formula & symmetry & system & theory & remark & surface energy [J/m2] \\
\hline
tetragonal ScY$_2$Mg & P4/mmm & (110)-oriented surface, 5.0 Å thick film & r²SCAN & - & 0.97 \\
orthorhombic WV$_2$TiN$_2$ & Imm2 & (010)-oriented surface, 4.2 Å thick film & GGA-PBEsol & - & 2.17 \\
orthorhombic BaAsF & Cmcm & (110)-oriented surface, 8.5 Å thick film & PET-MAD-S 1.6 (machine-learned potential) & - & 0.61 \\
orthorhombic In$_3$CuAu$_2$Y$_2$Ca & Amm2 & (110)-oriented surface, 3.6 Å thick film & r2SCAN+SOC & doubtful: it includes the strain energy of another functional's geometry & 1.11 \\
monoclinic Ga$_3$AuRh & C2/m & (110)-oriented surface, 8.7 Å thick film & GGA-PBEsol & doubtful: the cells may differ in a second way, such as a distortion that only some of them made, so their differences needn't come from the stated change & 0.84 \\
Pb5SSe2Te2 & Immm & (100) surface, 8.8 Å film & r²SCAN & - & 0.24 \\
monoclinic Ag$_2$GeS$_3$ & Cc & (010)-oriented surface, 12.1 Å thick film & GGA-PBEsol & - & 0.36 \\
Fe4B3 & C2/c & (001) surface, 11.1 Å film & r²SCAN & doubtful: it includes the strain energy of another functional's geometry & 3.41 \\